Computed values

[rev-vdW-DF2] the reaction AlH2(N(CH3)3)* → AlH(N(CH3)3)* + H* on Al/Ru-terminated RuAl(110): Al-H separation at the saddle point for the dissociating bond = 2.34 Å, absolute value of the transition-state imaginary frequency, frozen slab = 323 cm-1, net Bader charge of the adsorbate at the transition state = 1.05 e, ZPVE correction to the forward barrier height = -0.03 eV
[r2SCAN] amorphous In-Ga-Zn oxide (In:Ga:Zn = 3:1:1), Zn atom (with a share of the trapped electrons; neighbours O at 1.96, 1.97 and 2.18 Å; nearest metal Zn at 2.51 Å; 1.55 Å from the defect) at an O vacancy with one H 2.1 Å away (charge -1; as H on metal; the missing O was bonded to 1 In and 3 Zn; the metals nearest to the vacant site are Zn at 1.6 Å, Zn at 1.9 Å, In at 2.0 Å, Zn at 2.7 Å and Zn at 3.3 Å) (remark: not checked against measurements; a learned potential made the glass; it may ionize in a larger cell; metals trap two of the electrons, and in HSE06 such forms are almost never as stable as charge +1; without the cell's charged background, about 0.2 eV higher per unit of positive charge; with the core hole its sign may differ): initial-state zinc 1s core-electron binding energy minus its mean value in the film without defects = 0.87 eV, initial-state Zn 1s core-level binding energy shift relative to the same atom in the defect-free structure = 0.83 eV
[ωB97M(2) with measured sublimation enthalpies and rev-vdW-DF2's formation energy of the solid] Ti(CH3CH(CH3)O)4(gas) + 4 SiH2I2(gas) → TiSi2(solid) + 2 SiI4(gas) + 4 CH3C(CH3)O(gas) + 6 H2(gas) (remark: the same calculation in ωB97M-V missed its lab check): ΔH_298K for the reaction = 4.42 eV
[rev-vdW-DF2] 4-layer stack of BN in Ab Bc Ca Ab stacking, bottom-up stacking notation, uppercase anions (remark: not checked against measurements; this method probably binds layers somewhat too strongly): E_b per interface = 21.12 meV/Å²